compound; space group; theory; total magnetic moment per atom [μB per atom]
MnNbSi; P-62m, no. 189; r2SCAN; 0.00
InKTe3Zn; Cc, no. 9; r2SCAN; 0.00
NaSi2P3; Cmc21; r2SCAN+rVV10; 0.00
Ag2AsCuS4; Pc, no. 7; r2SCAN; 0.00
Sr2Al2SnSi; Pmm2; r2SCAN; 0.00
zinc thioaluminate (ZnAl2S4); I-42m, no. 121; r2SCAN; 0.00
Rb2LiCuTe2; P-4m2; r2SCAN+rVV10; 0.00
CuGe2InP4; I-4, no. 82; HSE06; 0.00
La2Hf3O9; Pmc21; r2SCAN; 0.00
Cs3Mg2Cl7; I4/mmm; r2SCAN+rVV10; 0.00
LiPo; Fm-3m, no. 225; r2SCAN+rVV10; 0.00
Li2MnO6W; R-3, no. 148; r2SCAN; 0.00
AcBIr; Cmce, no. 64; PBE; 0.00
CuNi2Ti; Pmmn, no. 59; r2SCAN; 0.00
antiperovskite AsMg3N; Pm-3m, no. 221; r2SCAN+rVV10; 0.00
Ga2NiPa; Cmcm, no. 63; r2SCAN; 0.20